DFT results

Q: What does r²SCAN give for orthorhombic lanthanum nickel germanide (LaNi4Ge) (space group No. 65)?
A: The unit-cell parameter a is 5.173 Å, the b is 8.406 Å, the lattice parameter c is 4.014 Å, the calculated density is 8.492 g cm⁻³ and the average nearest-neighbor distance ⟨d_NN⟩ is 2.512 Å.